Crystal & Space group & Theory & Result \\
\hline
LaNiRhAs$_2$ & No. 129 & r2SCAN & mean Bader effective charge Q$_B$ of La 1.58 e; mean Bader effective charge Q$_B$ of Ni -0.16 e; mean Bader effective charge Q$_B$ of Rh -0.40 e; mean Bader effective charge Q$_B$ of As -0.51 e \\
Ca$_3$SnBi$_4$ & No. 31 & r2SCAN+rVV10 & DOS at the Fermi level 0.35 per eV per atom \\
MnPt$_3$ & No. 65 & r2SCAN & ρλ product along the least favorable axis 9.15 ×10⁻¹⁶ Ω m² \\
Sc$_2$NbC$_2$ & No. 15 & r2SCAN & volume 15 Å^3/atom \\
La$_2$RhPt & No. 11 & r2SCAN & optical reflectivity R at 450 nm 56 %; optical reflectivity R at 550 nm 56 %; optical reflectivity R at 633 nm 53 %; optical reflectivity R at 650 nm 53 % \\
Ba$_2$Sr$_3$Zn$_2$ & No. 65 & r2SCAN & principal EFG component V$_{zz}$ at the Ba site 1.32 ×10²¹ V/m²; barium electric field gradient (EFG) asymmetry parameter 0.95; absolute value of the nuclear quadrupole coupling constant of barium 7.50 MHz; highest-frequency Ba NQR line 4.28 MHz; principal EFG component V$_{zz}$ at the Zn site 0.72 ×10²¹ V/m²; zinc electric field gradient (EFG) asymmetry parameter 0.22 \\
Ba$_2$TaO$_5$ & No. 62 & r2SCAN & elastic stiffness constant C$_{44}$ 44.8 GPa; elastic stiffness constant C$_{55}$ 36.2 GPa; elastic stiffness constant C$_{66}$ 36.8 GPa \\
YNi$_4$Zn & No. 216 & r2SCAN & optical reflectivity R at 450 nm 47 %; optical reflectivity R at 550 nm 63 %; optical reflectivity R at 633 nm 69 %; optical reflectivity R at 650 nm 69 % \\